Computed values

* a free-standing (111) film of 6 cation layers cut from monoclinic (P21/c) ZrO2, bare, doped with 1 Al for Zr and 1 interstitial H per 49 Å² cell, dopants in the second cation layer: r2SCAN+rVV10 (remark: not checked against measurements) mean change on doping in the bond vectors of cation layer 1, counted from the face near the dopants 0.15 Å, mean change on doping in the bond vectors of cation layer 2, counted from the face near the dopants 0.27 Å, mean change on doping in the bond vectors of cation layer 3, counted from the face near the dopants 0.11 Å, mean change on doping in the bond vectors of cation layer 4, counted from the face near the dopants 0.05 Å, mean change on doping in the bond vectors of cation layer 5, counted from the face near the dopants 0.02 Å, mean change on doping in the bond vectors of cation layer 6, counted from the face near the dopants 0.01 Å
* the aqueous equilibrium [Bi(C6H4O2)(H2O)3]⁺ + C6H4O2²⁻ ⇌ [Bi(C6H4O2)2(H2O)]⁻ + 2 H2O, ligand, in any protonation state: catecholate: ωB97M-V/SMD//B3LYP-D4 with 12 explicit outer waters (remark: this method missed its lab check; the method's mean absolute error on like measurements is 2.5 log units) binding constant expressed as log10 K at 25 °C 15.8, Δ_rG° at 25 °C -90.4 kJ mol⁻¹
* InGaZnO4 (R3m) with Re on 11.1% of the In sites (1.4×10²¹ cm⁻³), crystal with Ga and Zn in separate layers, periodic array of neutral dopants, at the undoped r2SCAN lattice, no spin-orbit coupling: LAK on r2SCAN geometries (remark: the same calculation in HSE06 missed its lab check) theoretical doping-induced band gap change between the host-like band edges 0.028 eV
* gallium zinc oxide (amorphous, 5 Ga per 1 Zn), Ga atom (neighbours O at 1.81, 1.83 and 1.85 Å; H at 1.67 Å; nearest metal Ga at 2.83 Å; 1.67 Å from the defect) at an O vacancy holding two H (charge +2; as one H on metal and a hydroxyl; the missing O was bonded to 3 Ga; nearest metals Ga at 1.8 Å, Ga at 1.8 Å, Ga at 2.5 Å, Ga at 3.3 Å and Ga at 3.4 Å): LAK ΔSCF on r2SCAN geometries (remark: not checked against measurements; a learned potential made the glass; without the cell's charged background, about 0.2 eV higher per unit of positive charge) Ga 2p XPS binding energy shift vs. the mean over Ga atoms in the defect-free film 0.75 eV
* α-cristobalite SiO2(101) with a single-silanol surface concentration of 4.9 × 10¹⁴ cm⁻², reaction O-H* + NbF5 → O-NbF4* + HF (first ligand exchange), 1.63 nm² supercell: HSE06-D3(BJ)//r2SCAN+rVV10 with a CCSD(T) cluster correction (remark: r2SCAN+rVV10 missed its lab check on barriers; the path ends above the lowest product, and the step's own rise may be far lower) overall barrier for reaction and desorption, taken as the largest uphill energy difference from any earlier to any later state 1.04 eV
* hydrogenated amorphous SiC with 42 atomic percent hydrogen (simulated as Si40C44H60), reaction Si-H + H2S → Si-SH + H2 of one molecule with one Si-H bond, at one 1.49 Å Si–H bond selected for a low product energy, attacked Si coordinated by 1 H and 3 C, leaving H by 1 Si: r2SCAN+rVV10 (remark: the glass is a bond-switching model) ZPVE contribution to the reactant-complex energy (w.r.t. the infinitely separated molecule and glass) 0.11 eV, zero-point vibrational energy (ZPVE) correction to the saddle-point energy relative to the free molecule and the gas-free glass -0.01 eV, ZPE-corrected minus uncorrected reaction energy (relative to the free gas and the empty glass, by-product released to the gas phase) -0.10 eV
* an As vacancy near the interface of Al2O3 on As-terminated In0.5Ga0.5As(001), 3.8 Å into the In0.5Ga0.5As from interface 1, the upper As-terminated (001) face of In0.5Ga0.5As against Al2O3, at a site bonded to 2 Ga + 2 In: HSE06 (remark: one site in one model; the defect moves or rebonds away from this site) net spin moment, q = -3 0.00 μ_B, shortest Ga···Ga separation across the vacancy, charge state -3 2.43 Å
* the reaction Ru(C6H6)(chd)* → Ru(cyclo[CCHCHCHCHCH])(chd)* + H* on Ru(10-15) precovered with 5.9 O per nm², 1.69 nm² cell, chd: 1,3-cyclohexadiene: RPBE//rev-vdW-DF2 (remark: the layer rearranges into a higher form than its reference, and a lower one may exist; an adsorbate's ring lies on the surface, and has nearly left its metal; the search may have missed a lower arrangement of the layer) activation energy (E_a) relative to the adsorbed reactant state 0.58 eV
* bare Rh(111), Cl atom (bonded to Si, and to Rh of the surface; one of 2 alike) of intact adsorbed SiMeCl3, coverage 1.01 per nm²: RPBE ΔSCF on r2SCAN+rVV10 geometries (remark: its lab check passed, but had no case like this; at best metastable, as a reacted form is lower) Cl 2p3/2 BE (vs. E_F, one-point calibration to experiment) 200.15 eV
* NO on hydroxyl-covered β-Ga2O3(010), terminal OH density 5.8 nm⁻², bridging OH density 5.8 nm⁻², intact molecule, surface coverage 0.73 nm^-2: HSE06-D3//r2SCAN+rVV10 (remark: not checked against measurements) binding energy to the surface (negative if bound) -0.22 eV
* wurtzite GaN, Sc dopant on a Ga site paired with a F dopant on a N site (Sc_Ga–F_N), total magnetic moment 1 μB for q = +1 and 0 μB for q = 0: HISS (remark: one charge is never the lowest (negative U); it has rearranged away from the named sites; such values missed their lab check) PL FWHM (0 K, hole capture, initial charge 0) 0.48 eV
* ZrSi2 in Cmcm, C49 structure, axes c < a < b, in tension along [100], other stresses relaxed: r²SCAN (remark: past the first instability in r2SCAN) tensile Cauchy stress σ at a strain of 25% 24.3 GPa
* gallium zinc oxide (amorphous, 2 Ga per 1 Zn), O atom (bonded to 2 Ga and 1 Zn at 1.84 to 1.92 Å), non-defective cell, melt-quench realization 8: LAK on r2SCAN geometries (remark: such values missed their lab check; a learned potential made the glass) ¹⁷O quadrupole coupling constant (C_Q) 5.10 MHz
* baddeleyite (O2Zr), Ti dopant on a Zr site paired with a C dopant on an O site (Ti_Zr–C_O), charge +4, at a 3-fold site of O, C1 symmetry, local vibrational mode: the 2nd highest of 2, mainly a stretch of O-C: r²SCAN (remark: the structure may be metastable in r2SCAN) proportion of the vibrational mode's kinetic energy localised on the carbon of the defect 0.64, squared amplitude of the normalised mass-weighted eigenvector on one O atom at a distance of 1.30 Å from the defect C 0.34
* bixbyite In2O3 in Ia-3, Mo on In's site next to N on O's site, charge +2, C1 symmetry, local vibrational mode: the 2nd highest of 4 found about its light atoms, mostly of atoms other than the defect's N: r²SCAN squared amplitude of the normalised mass-weighted eigenvector on one O atom at a distance of 2.64 Å from the defect N 0.41, kinetic energy distribution (KED) fraction for one oxygen atom in the vicinity of the defect 0.14, squared amplitude of the normalised mass-weighted eigenvector on one O atom at a distance of 2.85 Å from the defect N 0.12, kinetic energy fraction of the mode localized on a Mo neighbor at 1.75 Å from the defect N 0.04, squared amplitude of the normalised mass-weighted eigenvector on one O atom at a distance of 2.73 Å from the defect N 0.03
* the gas-phase dissociative ionization e⁻ + MnCp(CO)2(PF3) → Mn(CO)2(PF3) + Cp⁺ + 2 e⁻: PBE0-D3(BJ)//ωB97X-D3(BJ) (remark: not checked against measurements; the double hybrid and the other functionals disagree) thermodynamic threshold energy at 0 K 12.75 eV